PBE+U gives CuNiVF6 (P4_2nm, no. 102) a length of lattice vector a of 4.800 angstrom and a unit-cell parameter c of 9.607 angstrom.

PBE gives Hg5Sn (R32, no. 155) a length of lattice vector a of 5.914 angstrom, a unit-cell parameter c of 15.91 angstrom, a density ρ of 11.59 g/cm^3, a mean distance to the closest neighbouring atom of 3.260 angstrom, a smallest first-neighbour distance of mercury of 3.255 angstrom and a maximum first-shell bond length around mercury of 3.532 angstrom.

r2SCAN predicts that ZrTi3Si3Ge (Pm) (+1.2% biaxial strain in the (001) plane) has a length of lattice vector a of 5.174 angstrom, a unit-cell edge length b of 3.744 angstrom, a unit-cell parameter c of 6.631 angstrom, a density ρ of 5.064 g/cm^3, a mean distance to the closest neighbouring atom of 2.548 angstrom and a smallest first-neighbour distance of zirconium of 2.658 angstrom.

PBE+U gives PdMnO3 (Pmma, no. 51) a length of lattice vector a of 7.205 angstrom, a unit-cell edge length b of 3.189 angstrom and a unit-cell parameter c of 5.050 angstrom.

PBEsol gives La4Zr3O12 (R-3, no. 148) (-1% (0001) biaxial strain) a length of lattice vector a of 5.747 angstrom, a unit-cell parameter c of 26.67 angstrom, a density ρ of 6.669 g/cm^3, a mean distance to the closest neighbouring atom of 2.129 angstrom, a smallest first-neighbour distance of zirconium of 2.038 angstrom and a maximum first-shell bond length around zirconium of 2.151 angstrom.

PBE+D3(BJ) predicts that PbSi4C7 (P-6) (at 2 GPa) has a length of lattice vector a of 5.322 angstrom, a unit-cell parameter c of 6.286 angstrom, a density ρ of 4.348 g/cm^3, a mean distance to the closest neighbouring atom of 1.692 angstrom, a smallest first-neighbour distance of lead of 2.177 angstrom and a maximum first-shell bond length around lead of 2.177 angstrom.

PBE predicts that NdFe6Te8 (R-3, no. 148) has a length of lattice vector a of 9.744 angstrom and a unit-cell parameter c of 12.39 angstrom.

PBEsol gives Hg2SSe (Cm, no. 8) (+0.8% (010) biaxial strain) a length of lattice vector a of 15.83 angstrom, a unit-cell edge length b of 4.212 angstrom, a unit-cell parameter c of 7.424 angstrom, a density ρ of 7.777 g/cm^3, a mean distance to the closest neighbouring atom of 2.583 angstrom and a smallest first-neighbour distance of sulfur of 2.558 angstrom.

PBEsol predicts that Zn5S4Te (I-4m2, no. 119) (+0.5% (001) biaxial strain) has a length of lattice vector a of 3.924 angstrom, a unit-cell parameter c of 27.15 angstrom, a density ρ of 4.630 g/cm^3, a mean distance to the closest neighbouring atom of 2.366 angstrom, a smallest first-neighbour distance of tellurium of 2.568 angstrom and a maximum first-shell bond length around tellurium of 2.568 angstrom.

PBEsol predicts that Na2SnPbI6 (P4/mmm, no. 123) has a length of lattice vector a of 8.699 angstrom, a unit-cell parameter c of 6.180 angstrom, a density ρ of 4.024 g/cm^3, a mean distance to the closest neighbouring atom of 3.319 angstrom, a smallest first-neighbour distance of tin of 3.045 angstrom and a maximum first-shell bond length around tin of 3.090 angstrom.

LDA predicts that Cd3SeTe2 (P3m1) (-2.4% uniaxial strain along [0001]) has a length of lattice vector a of 4.486 angstrom, a unit-cell parameter c of 10.62 angstrom, a density ρ of 6.023 g/cm^3, a mean distance to the closest neighbouring atom of 2.686 angstrom, a smallest first-neighbour distance of selenium of 2.597 angstrom and a maximum first-shell bond length around selenium of 2.670 angstrom.

PBE+U gives KMnCu2F7 (C2/m, no. 12) a length of lattice vector a of 11.28 angstrom, a unit-cell edge length b of 7.422 angstrom, a unit-cell parameter c of 3.943 angstrom and a conventional unit cell angle β of 100.1 °.

r2SCAN predicts that K2ClBr (R-3m, no. 166) (+1% (0001) biaxial strain) has a length of lattice vector a of 4.603 angstrom, a unit-cell parameter c of 22.11 angstrom, a density ρ of 2.377 g/cm^3, a mean distance to the closest neighbouring atom of 3.209 angstrom, a smallest first-neighbour distance of potassium of 3.183 angstrom and a maximum first-shell bond length around potassium of 3.286 angstrom.

PBE+U predicts that Sr3CdCrO6 (R-3c, no. 167) has a length of lattice vector a of 9.736 angstrom and a unit-cell parameter c of 11.51 angstrom.

PBE predicts that rock-salt zinc oxide has a length of lattice vector a of 4.338 angstrom, a density ρ of 6.620 g/cm^3, a mean distance to the closest neighbouring atom of 2.169 angstrom, a smallest first-neighbour distance of oxygen of 2.169 angstrom and a maximum first-shell bond length around oxygen of 2.169 angstrom. Measurements on ZnO (Fm-3m) find a = 4.28 Å (rock salt, high-pressure allotrope) and a density of 6.91 g/cm³ (rock salt).

PBEsol gives Na2VNbO6 (Fm-3m) a length of lattice vector a of 7.656 angstrom, a density ρ of 4.231 g/cm^3 and a mean distance to the closest neighbouring atom of 2.041 angstrom.